Relaxed structures from a DFT study of N2 adsorbed on Al-terminated Ni2Al3(10-11)

They can include metastable forms and reference structures, such as a clean host or a free molecule. Learned potentials proposed many of the starting structures, and made any amorphous part.

A slab (Al60N2Ni30), relaxed in rev-vdW-DF2 with the first 50 atoms held:
92
Lattice="11.7163 0 0 -5.5533 10.3166 0 0 0 25" pbc="T T F"
Al 5.361 1.13 6
Al 1.908 3.193 6
Al -1.546 5.256 6
Al 6.716 7.32 6
Al 3.262 9.383 6
Al 2.685 0.572 6.107
Al 8.154 1.882 6.054
Al -0.769 2.635 6.107
Al 4.7 3.946 6.054
Al 7.493 4.698 6.107
Al 1.246 6.009 6.054
Al 4.039 6.762 6.107
Al -2.208 8.072 6.054
Al 0.585 8.825 6.107
Al 6.055 10.136 6.054
Ni 9.837 0.777 7.418
Ni 6.383 2.841 7.418
Ni 2.929 4.904 7.418
Ni -0.524 6.967 7.418
Ni -3.978 9.031 7.418
Ni 7.162 0.221 7.528
Ni 3.708 2.284 7.528
Ni 0.254 4.348 7.528
Ni -3.2 6.411 7.528
Ni 5.063 8.474 7.528
Al 2.598 0.427 8.839
Al -0.856 2.49 8.839
Al 7.407 4.553 8.839
Al 3.953 6.617 8.839
Al 0.499 8.68 8.839
Al 5.391 1.179 8.892
Al 8.184 1.932 8.946
Al 1.937 3.243 8.892
Al 4.73 3.995 8.946
Al -1.517 5.306 8.892
Al 1.276 6.059 8.946
Al 6.746 7.369 8.892
Al -2.178 8.122 8.946
Al 3.292 9.433 8.892
Al 6.085 10.185 8.946
Ni 7.074 0.074 10.257
Ni 3.62 2.138 10.257
Ni 0.166 4.201 10.257
Ni -3.287 6.264 10.257
Ni 4.975 8.328 10.257
Ni 0.945 1.582 10.366
Ni 9.207 3.645 10.366
Ni 5.753 5.708 10.366
Ni 2.299 7.771 10.366
Ni -1.155 9.835 10.366
Al 8.098 1.796 11.64
Al 1.202 5.916 11.649
Al -2.254 7.998 11.643
Al 5.99 10.04 11.623
Al 2.624 0.461 11.734
Al -0.848 2.513 11.7
Al 4.649 3.844 11.675
Al 7.433 4.581 11.693
Al 3.952 6.62 11.706
Al 0.511 8.713 11.726
Al 5.415 1.215 11.797
Al 1.958 3.282 11.795
Al -1.487 5.352 11.758
Al 6.768 7.404 11.759
Al 3.308 9.467 11.761
Ni 0.794 1.371 13.124
Ni 6.474 2.956 13.188
Ni 9.144 3.476 13.17
Ni 5.667 5.551 13.174
Ni 2.18 7.599 13.178
Ni -3.956 9.077 13.249
Ni 9.835 0.854 13.254
Ni 2.998 4.96 13.316
Ni -0.461 7.038 13.258
Ni -1.274 9.673 13.263
Al 8.007 1.72 14.449
Al 4.069 6.861 14.449
Al -2.374 7.75 14.405
Al 5.848 9.858 14.395
Al 2.574 0.468 14.528
Al -0.738 2.617 14.474
Al 1.843 3.165 14.535
Al 7.572 4.759 14.451
Al -1.48 5.193 14.459
Al 1.143 5.785 14.455
Al 6.697 7.294 14.482
Al 0.578 8.841 14.515
Al 3.168 9.409 14.46
Al 5.429 1.136 14.55
Al 4.705 3.86 14.554
N 2.954 1.998 15.5
N 4.328 2.314 15.528

A slab (Al60N2Ni30), relaxed in rev-vdW-DF2 with the first 50 atoms held:
92
Lattice="11.7163 0 0 -5.5533 10.3166 0 0 0 25" pbc="T T F"
Al 5.361 1.13 6
Al 1.908 3.193 6
Al -1.546 5.256 6
Al 6.716 7.32 6
Al 3.262 9.383 6
Al 2.685 0.572 6.107
Al 8.154 1.882 6.054
Al -0.769 2.635 6.107
Al 4.7 3.946 6.054
Al 7.493 4.698 6.107
Al 1.246 6.009 6.054
Al 4.039 6.762 6.107
Al -2.208 8.072 6.054
Al 0.585 8.825 6.107
Al 6.055 10.136 6.054
Ni 9.837 0.777 7.418
Ni 6.383 2.841 7.418
Ni 2.929 4.904 7.418
Ni -0.524 6.967 7.418
Ni -3.978 9.031 7.418
Ni 7.162 0.221 7.528
Ni 3.708 2.284 7.528
Ni 0.254 4.348 7.528
Ni -3.2 6.411 7.528
Ni 5.063 8.474 7.528
Al 2.598 0.427 8.839
Al -0.856 2.49 8.839
Al 7.407 4.553 8.839
Al 3.953 6.617 8.839
Al 0.499 8.68 8.839
Al 5.391 1.179 8.892
Al 8.184 1.932 8.946
Al 1.937 3.243 8.892
Al 4.73 3.995 8.946
Al -1.517 5.306 8.892
Al 1.276 6.059 8.946
Al 6.746 7.369 8.892
Al -2.178 8.122 8.946
Al 3.292 9.433 8.892
Al 6.085 10.185 8.946
Ni 7.074 0.074 10.257
Ni 3.62 2.138 10.257
Ni 0.166 4.201 10.257
Ni -3.287 6.264 10.257
Ni 4.975 8.328 10.257
Ni 0.945 1.582 10.366
Ni 9.207 3.645 10.366
Ni 5.753 5.708 10.366
Ni 2.299 7.771 10.366
Ni -1.155 9.835 10.366
Al 4.655 3.861 11.643
Al 1.195 5.925 11.641
Al -2.256 7.987 11.641
Al 6.002 10.056 11.643
Al 2.61 0.446 11.711
Al 8.099 1.791 11.66
Al -0.841 2.508 11.713
Al 7.416 4.574 11.712
Al 3.964 6.636 11.711
Al 0.517 8.71 11.726
Al 5.41 1.226 11.761
Al 1.962 3.283 11.772
Al -1.495 5.342 11.771
Al 6.769 7.41 11.772
Al 3.323 9.472 11.761
Ni 0.84 1.393 13.204
Ni 9.097 3.461 13.191
Ni 5.636 5.527 13.204
Ni 2.184 7.585 13.2
Ni -1.264 9.645 13.2
Ni 9.869 0.869 13.278
Ni 6.45 2.912 13.278
Ni 2.985 4.985 13.276
Ni -0.479 7.043 13.264
Ni -3.933 9.118 13.276
Al 4.541 3.643 14.413
Al 1.077 5.724 14.415
Al -2.379 7.788 14.415
Al 5.864 9.851 14.413
Al 2.746 0.651 14.462
Al 5.396 1.084 14.451
Al 8.041 1.693 14.533
Al -0.723 2.702 14.462
Al 1.897 3.172 14.477
Al 7.531 4.771 14.462
Al -1.561 5.231 14.474
Al 4.08 6.853 14.462
Al 6.702 7.301 14.477
Al 0.6 8.849 14.506
Al 3.205 9.391 14.452
N 8.194 1.954 16.545
N 8.207 1.979 17.664
